Simulation summary

Formula & Symmetry & System & measured & Theory & Remark & Result \\
\hline
rhombohedral CsGeI$_3$ & No. 160 & - & - & DFT-r2SCAN & - & CBM effective mass 0.26 m₀ \\
tetragonal Cu$_2$TlTe$_2$ & No. 139 & (101)-oriented surface, film thickness 7.8 Å & - & DFT-PBE & - & E$_{surf}$ 0.17 J/m² \\
tetragonal HfZrTiGeO$_8$ & No. 82 & - & - & DFT-r2SCAN & doubtful: it includes the strain energy of another functional's geometry & formation energy referenced to the I$\bar{4}$ phases of HfZrTi$_2$O$_8$ and HfZrGe$_2$O$_8$ -7.792 meV atom⁻¹ \\
In$_2$Ga$_4$SeS$_5$ & - & neutral gallium monovacancy (site 3 of 4) in a sheet, relative to the pure elements, supercell of 36 atoms & - & r2SCAN+D3(BJ)-ATM & - & formation energy 3.04 eV \\
monoclinic KSbSe$_2$ & No. 13 & - & - & HSE06@PBE & - & computed band gap E$_g$ 1.80 eV \\
trigonal Se & No. 154 & neutral interstitial hydrogen atom, relative to the pure elements, supercell of 27 atoms & - & PBE+D3(BJ) & doubtful & formation energy 0.77 eV \\
orthorhombic Ta$_2$O$_5$ & No. 65 & - & Ta2O5 (phase not stated): band gap = 4.0 eV (approximate) & rSCAN & - & computed largest spacing between adjacent energy levels near the Fermi level 2.624 eV; computed energy gap between occupied and unoccupied states 2.624 eV \\
monoclinic YGaAl$_2$N$_4$ & No. 12 & - & - & DFT-PBEsol & - & formation energy -1.07 eV per atom \\